Simulation summary

r2SCAN meta-GGA gives Pr₇Hg₃ (P6₃mc) a ΔE_f of -0.33 eV per atom.
r²SCAN+U predicts that K2NiF4-type CaNdAlO₄ (I4mm) has a shear modulus of 103 GPa and an elastic modulus (E) of 258 GPa.
derived from AMSET without the carriers' screening of phonons (r²SCAN's bands fitted to HSE06's, with spin-orbit coupling), and from the phonons' Boltzmann equation (r²SCAN) gives chalcopyrite copper gallium telluride (temperature: 600, bands: hse06, carriers: holes, doping: 19) a peak p-type ZT at 600 K with the lattice thermal conductivity scaled from 300 K of 0.269.
Boltzmann equation in r²SCAN+U gives La₂CoO₄ (P4₂/ncm) (temperature: 300) an average phonon linewidth-to-frequency ratio at 300 K from the Boltzmann transport equation with r2SCAN+U of 5.26 % and a κ_C/(κ_P + κ_C) at T = 300 K (r2SCAN+U phonon BTE) of 25.13 %.
r2SCAN meta-GGA gives the (10-12) facet of TaCrB₄ (P6/mmm) a work function of 4.68 eV.
HSEsol predicts that TiNb₂O₆ (Pmn2₁) has a volume per atom of 11.0 Å3/atom.
r2SCAN meta-GGA predicts that Ag₈In (I4/mmm) has a minimum over directions of the phonon-limited resistivity ρ at 300 K (r2SCAN, with SOC correction if any) of 4.00 micro-ohm cm.
phonons alone in r²SCAN, at 300 K predicts that V₂InC (P6₃/mmc) has an electron MFP at 300 K (r²SCAN, incl. SOC correction if any) of 5.4 nm and a phonon contribution to the electrical resistivity at 300 K of 26.49 micro-ohm cm.
HSE06 hybrid DFT predicts that In3AlO6 (R-3) has a ΔE_f of -1.99 eV per atom.
r²SCAN+U with the gap of HSE06, with independent particles predicts that BaV₃O₈ (P2₁/m) has an extinction coefficient k of the film at 248 nm of 0.38 and a film refractive index at 248 nm of 2.84.
r2SCAN meta-GGA gives the (10-10) facet of TiNbAlC (P6₃mc) a work function of 4.13 eV.
r²SCAN+rVV10 gives the (11-26) facet of BaCu₄As₂ (R-3m) a work function of 3.57 eV.